| formula | case | method | remark | total electron impact ionisation cross-section at 10 eV [Å²] | total electron impact ionisation cross-section at 12 eV [Å²] | total electron impact ionisation cross-section at 15 eV [Å²] | total electron impact ionisation cross-section at 20 eV [Å²] | total electron impact ionisation cross-section at 30 eV [Å²] | total electron impact ionisation cross-section at 50 eV [Å²] |
|---|---|---|---|---|---|---|---|---|---|
| gaseous PMe2(NHtBu) | name: (tert-butylamino)dimethylphosphine | binary-encounter-Bethe (BEB) theory on Hartree-Fock orbitals with an ωB97M-V threshold | not checked against measurements | 0.410 | 1.13 | 2.81 | 7.63 | 14.8 | 20.8 |
| gaseous SbH2I | name: dihydridoiodoantimony | binary-encounter-Bethe (BEB) theory on Hartree-Fock orbitals with an ωB97M-V threshold | not checked against measurements | 0.220 | 1.34 | 3.50 | 6.35 | 9.47 | 11.0 |
| gaseous CH2Cl | name: chloromethyl radical | binary-encounter-Bethe (BEB) theory on Hartree-Fock orbitals with an ωB97M-V threshold | not checked against measurements | 0.109 | 0.289 | 0.869 | 2.15 | 4.04 | 5.59 |
| gaseous MgH(OMe) | name: hydrido(methoxo)magnesium | binary-encounter-Bethe (BEB) theory on Hartree-Fock orbitals with an ωB97M-V threshold | not checked against measurements | 0.172 | 1.12 | 2.37 | 4.29 | 6.71 | 8.38 |
| gaseous Ti(OMe)4 | name: tetramethoxotitanium | binary-encounter-Bethe (BEB) theory on Hartree-Fock orbitals with an ωB97M-V threshold | not checked against measurements; Hartree-Fock's electronic state may differ from DFT's | 0.0416 | 0.452 | 1.96 | 5.61 | 12.1 | 18.1 |
| gaseous Cu(NH2)(acac) | name: (acetylacetonato)(amido)copper | binary-encounter-Bethe (BEB) theory on Hartree-Fock orbitals with an ωB97M-V threshold | not checked against measurements; its ionization threshold is unsure; Hartree-Fock's electronic state may differ from DFT's | 0.514 | 1.18 | 2.45 | 5.76 | 11.3 | 16.6 |
| gaseous SbH2(SiH3) | name: dihydrido(silyl)antimony | binary-encounter-Bethe (BEB) theory on Hartree-Fock orbitals with an ωB97M-V threshold | not checked against measurements | 0.206 | 0.883 | 2.56 | 5.20 | 8.41 | 10.1 |
| gaseous CoCl2(SMe2) | name: dichloro(dimethyl sulfide)cobalt | binary-encounter-Bethe (BEB) theory on Hartree-Fock orbitals with an ωB97M-V threshold | not checked against measurements; Hartree-Fock's electronic state may differ from DFT's | 0.0462 | 0.388 | 2.41 | 6.27 | 11.9 | 16.6 |
| gaseous TaCl4(acac) | name: (acetylacetonato)tetrachlorotantalum | binary-encounter-Bethe (BEB) theory on Hartree-Fock orbitals with an ωB97M-V threshold | not checked against measurements; Hartree-Fock's electronic state may differ from DFT's | 0.0520 | 0.398 | 2.84 | 8.96 | 18.2 | 26.3 |
| gaseous InMeF(dmp) | name: (3-dimethylaminopropyl)fluoro(methyl)indium | binary-encounter-Bethe (BEB) theory on Hartree-Fock orbitals with an ωB97M-V threshold | not checked against measurements | 0.215 | 0.698 | 2.11 | 6.48 | 13.5 | 20.1 |
| gaseous InMe2(tBu) | name: (tert-butyl)dimethylindium | binary-encounter-Bethe (BEB) theory on Hartree-Fock orbitals with an ωB97M-V threshold | not checked against measurements | 0.473 | 1.18 | 2.91 | 7.60 | 14.3 | 19.9 |
| gaseous CoOI2 | name: diiodooxocobalt | binary-encounter-Bethe (BEB) theory on Hartree-Fock orbitals with an ωB97M-V threshold | not checked against measurements; its ionization threshold is unsure; Hartree-Fock's electronic state may differ from DFT's; a ground state's spin is unsure | 0.0944 | 0.970 | 3.16 | 6.39 | 10.3 | 13.0 |
| gaseous HfFCl2 | name: dichlorofluorohafnium | binary-encounter-Bethe (BEB) theory on Hartree-Fock orbitals with an ωB97M-V threshold | not checked against measurements; Hartree-Fock's electronic state may differ from DFT's | 0.232 | 0.466 | 1.42 | 3.93 | 7.30 | 10.0 |
| gaseous AlH2(nPr) | name: dihydrido(propyl)aluminium | binary-encounter-Bethe (BEB) theory on Hartree-Fock orbitals with an ωB97M-V threshold | not checked against measurements | 0.0402 | 0.453 | 1.75 | 4.73 | 8.76 | 11.7 |
| gaseous RuCl2(OH) | name: dichloro(hydroxo)ruthenium | binary-encounter-Bethe (BEB) theory on Hartree-Fock orbitals with an ωB97M-V threshold | not checked against measurements; Hartree-Fock's electronic state may differ from DFT's; a ground state's spin is unsure | 0.0149 | 0.141 | 1.25 | 3.89 | 7.68 | 11.0 |
| gaseous NbMe5 | name: pentamethylniobium | binary-encounter-Bethe (BEB) theory on Hartree-Fock orbitals with an ωB97M-V threshold | not checked against measurements; Hartree-Fock's electronic state may differ from DFT's | 0.317 | 1.12 | 3.10 | 8.05 | 14.6 | 19.7 |
| gaseous WCl3(OH) | name: trichloro(hydroxo)tungsten | binary-encounter-Bethe (BEB) theory on Hartree-Fock orbitals with an ωB97M-V threshold | not checked against measurements; Hartree-Fock's electronic state may differ from DFT's | 0.153 | 0.394 | 1.49 | 4.97 | 9.75 | 13.7 |
| gaseous In(CH2SiMe3)Cl2 | name: dichloro(trimethylsilylmethyl)indium | binary-encounter-Bethe (BEB) theory on Hartree-Fock orbitals with an ωB97M-V threshold | not checked against measurements | 0.00699 | 0.300 | 2.60 | 8.17 | 15.8 | 22.2 |
| gaseous FeF2(CO)4 | name: tetracarbonyldifluoroiron | binary-encounter-Bethe (BEB) theory on Hartree-Fock orbitals with an ωB97M-V threshold | not checked against measurements; Hartree-Fock's electronic state may differ from DFT's; a ground state's spin is unsure | 0.0274 | 0.140 | 0.444 | 1.91 | 6.32 | 11.3 |
| gaseous GaHI | name: hydridoiodogallium | binary-encounter-Bethe (BEB) theory on Hartree-Fock orbitals with an ωB97M-V threshold | not checked against measurements | 0.277 | 1.28 | 3.02 | 5.33 | 7.76 | 9.07 |
| gaseous WCl5(NEtMe) | name: pentachloro(ethylmethylamido)tungsten | binary-encounter-Bethe (BEB) theory on Hartree-Fock orbitals with an ωB97M-V threshold | not checked against measurements; Hartree-Fock's electronic state may differ from DFT's | 0.0523 | 0.418 | 2.87 | 9.32 | 18.7 | 26.7 |
| gaseous SiCl2(NMe2)2 | name: dichlorobis(dimethylamino)silane | binary-encounter-Bethe (BEB) theory on Hartree-Fock orbitals with an ωB97M-V threshold | not checked against measurements | 0.372 | 0.998 | 2.87 | 8.00 | 15.8 | 22.4 |
| gaseous Sn(NH2)2 | name: diamidotin | binary-encounter-Bethe (BEB) theory on Hartree-Fock orbitals with an ωB97M-V threshold | not checked against measurements | 0.258 | 1.09 | 2.40 | 4.45 | 7.16 | 9.14 |
| gaseous SiH(OSiH3) | name: hydrido(siloxo)silicon | binary-encounter-Bethe (BEB) theory on Hartree-Fock orbitals with an ωB97M-V threshold | not checked against measurements | 0.254 | 0.754 | 1.76 | 3.83 | 6.73 | 8.74 |
| gaseous Zn(OEt) | name: ethoxozinc | binary-encounter-Bethe (BEB) theory on Hartree-Fock orbitals with an ωB97M-V threshold | not checked against measurements | 0.224 | 0.638 | 1.53 | 3.47 | 6.39 | 9.00 |
| gaseous As(OH) | name: hydroxoarsenic | binary-encounter-Bethe (BEB) theory on Hartree-Fock orbitals with an ωB97M-V threshold | not checked against measurements | 0.235 | 0.681 | 1.36 | 2.55 | 4.18 | 5.37 |
| gaseous ZnMeI | name: iodo(methyl)zinc | binary-encounter-Bethe (BEB) theory on Hartree-Fock orbitals with an ωB97M-V threshold | not checked against measurements | 0.267 | 1.39 | 3.21 | 5.93 | 9.05 | 11.1 |
| gaseous Ph | name: phenyl radical | binary-encounter-Bethe (BEB) theory on Hartree-Fock orbitals with an ωB97M-V threshold | not checked against measurements | 0.183 | 0.867 | 2.01 | 4.42 | 8.20 | 11.5 |
| gaseous InCpCl2 | name: dichloro(cyclopentadienyl)indium | binary-encounter-Bethe (BEB) theory on Hartree-Fock orbitals with an ωB97M-V threshold | not checked against measurements | 0.254 | 0.940 | 3.07 | 7.44 | 13.5 | 18.8 |
| gaseous CoH2Cl | name: chlorodihydridocobalt | binary-encounter-Bethe (BEB) theory on Hartree-Fock orbitals with an ωB97M-V threshold | not checked against measurements; its ionization threshold is unsure; Hartree-Fock's electronic state may differ from DFT's; a ground state's spin is unsure; a species has a lower, rearranged form | 0.113 | 0.715 | 1.79 | 3.63 | 5.94 | 7.72 |
| gaseous SiH2(NHtBu)2 | name: bis(tert-butylamino)silane (BTBAS) | binary-encounter-Bethe (BEB) theory on Hartree-Fock orbitals with an ωB97M-V threshold | not checked against measurements | 0.262 | 0.786 | 2.87 | 9.14 | 18.8 | 27.0 |
| gaseous Ga(OMe) | name: methoxogallium | binary-encounter-Bethe (BEB) theory on Hartree-Fock orbitals with an ωB97M-V threshold | not checked against measurements | 0.103 | 0.504 | 1.39 | 2.91 | 5.09 | 6.99 |